NbN [P-6m2], dissolved Na, rich limits set by the pure elements or spontaneous vacancies, ignoring other compounds / RPBE on r²SCAN geometries (remark: not checked against measurements; a structure wasn't relaxed in its final electronic state) / activation energy for interstitial diffusion at equilibrium under Nb-rich conditions, referenced to the most stable site 8.48 eV / activation energy for interstitial diffusion at equilibrium under N-rich conditions, referenced to the most stable site 10.39 eV
NiSi2 [Fm-3m], dissolved Ru, rich limits set by the pure elements or spontaneous vacancies, ignoring other compounds / PBEsol on r²SCAN geometries (remark: not checked against measurements) / activation energy for interstitial diffusion at equilibrium under Ni-rich conditions, referenced to the most stable site 4.44 eV / activation energy for interstitial diffusion at equilibrium under Si-rich conditions, referenced to the most stable site 5.60 eV
W$_2$C (tungsten hemicarbide) [#162], dissolved Sb, chemical potentials bounded by the elemental phases or spontaneous vacancy formation, competing compounds not considered / optB86b-vdW on r²SCAN geometries (remark: not checked against measurements; a lower, disordered structure isn't counted; this route is in doubt) / activation energy for interstitial diffusion at equilibrium under W-rich conditions, referenced to the most stable site 4.65 eV / activation energy for interstitial diffusion at equilibrium under C-rich conditions, referenced to the most stable site 4.73 eV
NbSi$_2$ (niobium disilicide) [#180], dissolved Au, chemical potentials bounded by the elemental phases or spontaneous vacancy formation, competing compounds not considered / RPBE on r²SCAN geometries (remark: not checked against measurements) / activation energy for interstitial diffusion at equilibrium under Nb-rich conditions, referenced to the most stable site 4.16 eV / activation energy for interstitial diffusion at equilibrium under Si-rich conditions, referenced to the most stable site 3.37 eV
ZrB$_2$ (zirconium boride) [#191], dissolved Ta, chemical potentials bounded by the elemental phases or spontaneous vacancy formation, competing compounds not considered / RPBE on r²SCAN geometries (remark: not checked against measurements; may not be converged with the cell's size; this route is in doubt) / activation energy for interstitial diffusion at equilibrium under Zr-rich conditions, referenced to the most stable site 13.53 eV / activation energy for interstitial diffusion at equilibrium under B-rich conditions, referenced to the most stable site 16.51 eV
IrSi (iridium monosilicide) [#62], dissolved Ni, chemical potentials bounded by the elemental phases or spontaneous vacancy formation, competing compounds not considered / optB86b-vdW on r²SCAN geometries (remark: not checked against measurements) / activation energy for interstitial diffusion at equilibrium under Ir-rich conditions, referenced to the most stable site 2.57 eV / activation energy for interstitial diffusion at equilibrium under Si-rich conditions, referenced to the most stable site 3.86 eV
TiC (titanium(IV) carbide) [#225], dissolved Fe, chemical potentials bounded by the elemental phases or spontaneous vacancy formation, competing compounds not considered / RPBE on r²SCAN geometries (remark: not checked against measurements) / activation energy for interstitial diffusion at equilibrium under Ti-rich conditions, referenced to the most stable site 4.24 eV / activation energy for interstitial diffusion at equilibrium under C-rich conditions, referenced to the most stable site 4.74 eV
Ta$_4$N$_5$ [#87], dissolved Cr, chemical potentials bounded by the elemental phases or spontaneous vacancy formation, competing compounds not considered / DFT (r2SCAN) (remark: not checked against measurements; this route is in doubt) / activation energy for interstitial diffusion at equilibrium under Ta-rich conditions, referenced to the most stable site 4.51 eV / activation energy for interstitial diffusion at equilibrium under N-rich conditions, referenced to the most stable site 6.47 eV
Ta$_2$N (tantalum heminitride) [#162], dissolved Ga, chemical potentials bounded by the elemental phases or spontaneous vacancy formation, competing compounds not considered / DFT (r2SCAN) (remark: not checked against measurements) / activation energy for interstitial diffusion at equilibrium under Ta-rich conditions, referenced to the most stable site 4.70 eV / activation energy for interstitial diffusion at equilibrium under N-rich conditions, referenced to the most stable site 6.24 eV
TaN [P-62m], dissolved Fe, rich limits set by the pure elements or spontaneous vacancies, ignoring other compounds / PBEsol on r²SCAN geometries (remark: not checked against measurements; may not be converged with the cell's size; this route is in doubt) / activation energy for interstitial diffusion at equilibrium under Ta-rich conditions, referenced to the most stable site 4.94 eV / activation energy for interstitial diffusion at equilibrium under N-rich conditions, referenced to the most stable site 7.63 eV
WN (tungsten mononitride) [#221], dissolved Ge, chemical potentials bounded by the elemental phases or spontaneous vacancy formation, competing compounds not considered / DFT (r2SCAN) (remark: not checked against measurements) / activation energy for interstitial diffusion at equilibrium under W-rich conditions, referenced to the most stable site 5.23 eV / activation energy for interstitial diffusion at equilibrium under N-rich conditions, referenced to the most stable site 5.23 eV
Zr [P63/mmc], dissolved Li / PBEsol on r²SCAN geometries (remark: the same calculation in r2SCAN missed its lab check) / activation energy for interstitial diffusion at equilibrium, referenced to the most stable site 1.81 eV
Hf (hafnium metal) [#194], dissolved Ni / PBEsol on r²SCAN geometries (remark: the same calculation in r2SCAN missed its lab check; this route is in doubt) / activation energy for interstitial diffusion at equilibrium, referenced to the most stable site 1.07 eV
HfC [Fm-3m], dissolved Pd, rich limits set by the pure elements or spontaneous vacancies, ignoring other compounds / DFT (r2SCAN) (remark: not checked against measurements) / activation energy for interstitial diffusion at equilibrium under Hf-rich conditions, referenced to the most stable site 6.44 eV / activation energy for interstitial diffusion at equilibrium under C-rich conditions, referenced to the most stable site 5.75 eV
VN [P-6m2], dissolved Ga, rich limits set by the pure elements or spontaneous vacancies, ignoring other compounds / PBEsol on r²SCAN geometries (remark: not checked against measurements) / activation energy for interstitial diffusion at equilibrium under V-rich conditions, referenced to the most stable site 7.88 eV / activation energy for interstitial diffusion at equilibrium under N-rich conditions, referenced to the most stable site 10.64 eV
Pd2Si [P-62m], dissolved Re, rich limits set by the pure elements or spontaneous vacancies, ignoring other compounds / optB86b-vdW on r²SCAN geometries (remark: not checked against measurements; this route is in doubt) / activation energy for interstitial diffusion at equilibrium under Pd-rich conditions, referenced to the most stable site 2.93 eV / activation energy for interstitial diffusion at equilibrium under Si-rich conditions, referenced to the most stable site 3.94 eV